Calculated properties

According to GGA-PBEsol, Sc3Al2 (P42/mnm) has a bulk modulus of 76 GPa. According to r2SCAN meta-GGA, the (110) face of LiMg<sub>2</sub>Ni intermetallic (Fm-3m, No. 225) (without spin polarization) has a work function of 3.86 eV. According to r2SCAN+rVV10, the magnesium hafnium platinum antimonide MgHfPt<sub>2</sub>Sb<sub>2</sub> (P-4m2, No. 115) has a bulk modulus of 126 GPa. At the r2SCAN+U level, the titanium chloride Ti<sub>7</sub>Cl<sub>16</sub> (P2<sub>1</sub>/c, No. 14) shows an energy of formation of -1.87 eV/atom. According to r2SCAN meta-GGA, Tl4AgNb3O14 (R-3m) has a density of 8.14 g/cm³, an energy above competing phases of 19 meV/atom and a cohesive energy of 4.94 eV/atom. According to band alignment in G0W0 (on r2SCAN's bands), a (11-20)-oriented Tm(HCO<sub>2</sub>)<sub>3</sub> surface (R3m, No. 160) (remark: 4f levels left out) has an ionisation energy by G0W0 at the most stable face of 8.38 eV and an electron affinity by G0W0 at the most stable face of 0.90 eV. According to r2SCAN meta-GGA, the (01-12) face of scandium hafnium nitride Sc<sub>3</sub>HfN (P3m1, No. 156) has a surface energy of 1.40 J/m2. At the r2SCAN meta-GGA level, VPd<sub>2</sub> intermetallic (Immm, No. 71) shows a density of 10.10 g/cm³, an energy above competing phases of -49 meV/atom, a cohesive energy of 4.60 eV/atom and a states at Fermi level of 0.63 per eV per atom. At the r2SCAN meta-GGA level, the strontium ruthenium hydride Sr<sub>2</sub>RuH<sub>6</sub> (Fm-3m, No. 225) shows an energy of formation of -0.70 eV/atom. At the r2SCAN meta-GGA level, Y2ScSi2 (Pnma) shows a density of 3.85 g/cm³, an energy above competing phases of 109 meV/atom, a cohesive energy of 5.04 eV/atom and a states at Fermi level of 0.40 per eV per atom. At the r2SCAN meta-GGA level, the (010) face of niobium silver telluride Nb<sub>6</sub>AgTe (Cmcm, No. 63) shows an adsorption energy of whole H2O in r2SCAN of -0.37 eV. At the HSE06 hybrid DFT level, Hg2AlBr5 (P21) shows a calculated band gap of 3.57 eV. At the GGA-PBEsol level, the (111) surface of Ta24Os5Ir3 (Im-3) shows a surface energy of 3.21 J/m2. According to r2SCAN meta-GGA, the magnesium rhodium arsenide Mg<sub>4</sub>Rh<sub>7</sub>As<sub>6</sub> (Im-3m, No. 229) has a shear modulus of 70 GPa and a Young's modulus of 182 GPa. According to HSE06 hybrid DFT, the lead hafnium oxide Pb<sub>3</sub>Hf<sub>2</sub>O<sub>10</sub> (Pca2<sub>1</sub>, No. 29) has a calculated least direct gap of 1.02 eV and a calculated band gap with spin-orbit coupling of 1.04 eV. According to r2SCAN meta-GGA, CdZn<sub>3</sub>In<sub>2</sub>Al<sub>2</sub>As<sub>4</sub>S<sub>4</sub> (Cmm2, No. 35) has a shear modulus of 31 GPa and a Young's modulus of 81 GPa. At the r2SCAN+rVV10 level, the barium samarium zinc selenide BaSm<sub>2</sub>ZnSe<sub>5</sub> (I4/mcm, No. 140) shows a shear modulus of 32 GPa and a Young's modulus of 81 GPa. At the r2SCAN meta-GGA level, Mn8CoNiPt6 (P42/mcm) shows a largest atomic moment of 4.02 μB, a magnetisation of 0.28 T, a size of the spin polarisation at Fermi level of 35 % and a lead of parallel spins over the best other order of -49 meV per magnetic atom. According to HSE06 hybrid DFT, MoZn<sub>4</sub>In<sub>8</sub>Sn<sub>3</sub>P<sub>16</sub> (P-4m2, No. 115) has a calculated band gap of 1.15 eV. At the DFT-LDA level, Ni5Be4Si2 (Immm) shows a volume of 9.5 Å³/atom. At the r2SCAN meta-GGA level, the palladium selenide Pd<sub>5</sub>Se<sub>4</sub> (P2<sub>1</sub>/c, No. 14) shows a shear modulus of 30 GPa and a Young's modulus of 82 GPa. According to r2SCAN meta-GGA, the thallium aluminum tungsten oxide TlAlW<sub>2</sub>O<sub>8</sub> (P-3m1, No. 164) has an energy of formation of -2.36 eV/atom. At the r2SCAN+rVV10 level, Ca<sub>4</sub>LaCu<sub>4</sub>O<sub>8</sub>Cl<sub>2</sub> (I4/mmm, No. 139) shows a volume of 13.4 Å³/atom. According to HSE06 hybrid DFT, the zinc tungsten nitride Zn<sub>3</sub>WN<sub>4</sub> (P-43m, No. 215) has an energy of formation of -0.26 eV/atom. At the r2SCAN+rVV10 level, the copper hafnium iodide Cu<sub>2</sub>HfI<sub>6</sub> (P-1, No. 2) shows a calculated least direct gap of 1.67 eV. According to r2SCAN+rVV10, a (11-20)-oriented 3R-GaSe surface has a surface energy of 0.84 J/m2. According to r2SCAN meta-GGA, the tantalum cobalt boride Ta<sub>3</sub>Co<sub>20</sub>B<sub>6</sub> (Fm-3m, No. 225) has a bulk modulus of 262 GPa. According to r2SCANh, BaMg<sub>2</sub>Bi<sub>2</sub> intermetallic (P-3m1, No. 164) has a net moment of 0.00 μB/atom. At the r2SCAN, against HSE06's band edges level, the H interstitial in NaBC (P-6m2, No. 187) shows a defect's donor level, below the conduction-band bottom of 0.35 eV, a defect's acceptor level, above the valence-band top of 0.57 eV, a defect's deepest level, from the nearer band edge of 0.35 eV and a formation energy of interstitial H⁺ at the valence-band top of 1.64 eV. At the r2SCAN meta-GGA level, a (13-1)-oriented Sr<sub>32</sub>PbGe<sub>7</sub>N<sub>32</sub> surface (C2, No. 5) shows a surface energy of 0.79 J/m2. According to r2SCAN meta-GGA, Ti<sub>5</sub>Ag<sub>4</sub> intermetallic (P3m1, No. 156) has a volume of 17.3 Å³/atom. According to r2SCAN+rVV10, Rb2CuVS4 (Fddd) has an energy of formation of -1.20 eV/atom.